Computed values

Pt3In8Ga [Pm-3m, no. 221], neutral Pt-site vacancy, supercell of 24 atoms | DFT (r2SCAN) | mean radial displacement of the defect's first coordination shell (positive outward): -0.051 Å | max. displacement of host atoms: 0.051 Å
Cs2PaF7 [C2/c, no. 15], neutral H interstitial, supercell of 40 atoms | DFT (PBEsol) | net spin magnetic moment per cell: 1 Bohr magnetons
MgPb3S4 (11-20) surface [R-3m, no. 166], 4.0 Å thick | PET-MAD-S 1.6 (machine-learned potential) | surface formation energy: 0.22 J/m²
TaNbMo2C2 [P3m1, no. 156], Sc at the Ta position, 1/4 substitution | MACE-MPA-0 (machine-learned potential) | substitutional energy: 0.12 eV
Y2Pd5Ge2 [P4/mmm, no. 123] | r2SCAN+SOC | atomic volume: 17.7 Å3/atom
Cs3CrF6 [Fm-3m, no. 225] | hybrid DFT (HSE06) | density: 4.398 g/cm³ | average nearest-neighbor distance: 2.301 Å | cell length a: 9.483 Å | Cs–neighbour distance averaged over the 6 closest atoms: 3.197 Å
InSb5Te9 [Cm, no. 8], two-dimensional structure, layer count 1 | r2SCAN+D3(BJ) | cleaving energy: 0.33 J/m²
CuAlSSe [Cc], P substituting for S, 1 in 10 | PET-OMat-S (machine-learned potential) | substitutional energy: 1.22 eV
BeTl2SiTe4 (100) surface [I-42m, no. 121], 8.3 Å thick | HISS+SOC | computed smallest direct gap: 0.942 eV
L21 NbRu2Al, Sb at the Ru position, Sb doping level: 6.25% | DFT (r2SCAN) | cell length a: 6.198 Å | average bond length at the dopant site (8 nearest neighbors): 2.782 Å | per-atom volume change ΔV/V0: 2.099 %
AgCu4 [P4/mmm], (110) surface, 7.6 Å film | DFT (r2SCAN) | average nearest-neighbor distance: 2.487 Å | film thickness (nucleus to nucleus): 6.096 Å | shortest nearest-neighbor distance: 2.407 Å
FeHgO [C2/m, no. 12] | PBEsol+DMFT | largest long-lived d-shell local moment in the paramagnetic state: 3.479 Bohr magnetons | largest instantaneous d-shell magnetic moment: 3.581 Bohr magnetons
YZrCo2 (110) surface [P4/mmm, no. 123], 9.0 Å thick | DFT-LDA | mean density of states in a window of roughly ±0.2 eV centred on EF: 0.872 states/eV per atom
In3P2Sb [P3m1, no. 156], neutral P self-interstitial, supercell of 48 atoms | optPBE-vdW (remark: doubtful: the moment doesn't fit the electron count, so bands are partly filled on this k-mesh) | net spin magnetic moment per cell: 0.556 Bohr magnetons | largest atomic spin magnetic moment: 0.079 Bohr magnetons
KNaZnSe2 [C2/c, no. 15] | HSE12s | computed VBM–CBM gap: 2.86 eV
Fr2NaInF6 (110) surface [Fm-3m, no. 225], 12.7 Å thick | PET-MAD-S 1.6 (machine-learned potential) | surface formation energy: 0.37 J/m²
Ba2LaTaO6 [R-3], Hf substituting for La, 1 in 4 | DFT (PBEsol) | substitutional energy: 0.61 eV
3R-lithium titanium disulfide [R-3m, no. 166], neutral Li-on-Ti antisite, relative to the pure elements, supercell of 52 atoms | hybrid DFT (HSE06) (remark: doubtful: it includes the strain energy of another functional's geometry) | formation energy: 0.21 eV
Ge2SnTe4 [P-1, no. 2], Sb at the Ge position, 1/10 substitution | SG4 | mean density of states in a window of roughly ±0.4 eV centred on EF: 0.395 states/eV per atom
Sc2TiVO6 [R3, no. 146], neutral Sc-site vacancy (site 2 of 2), supercell of 40 atoms | DFT-LDA (remark: not the ground state) | computed highest occupied to lowest unoccupied eigenvalue gap: 0.000 eV
Ba3CaGa3 [P63/mmc, no. 194], neutral Ga self-interstitial, relative to the pure elements, supercell of 42 atoms | DFT (r2SCAN) | formation energy: 0.40 eV
VSnO4 (110) surface [I41md, no. 109], 6.9 Å thick | GAM | magnetic moment: 0.16 Bohr magnetons per atom
MnSn4Te2Se3 [Cm, no. 8] | hybrid DFT (HSE06) | magnetic moment: 0.50 Bohr magnetons per atom
Mn3Al9Ga [Cc, no. 9], distant dopant pair | BEEF-vdW | mean density of states in a window of roughly ±0.4 eV centred on EF: 0.512 states/eV per atom | spin polarization ratio near the Fermi energy: 1.40 % | net spin magnetic moment per cell: 7.737 Bohr magnetons | largest atomic spin magnetic moment: 1.528 Bohr magnetons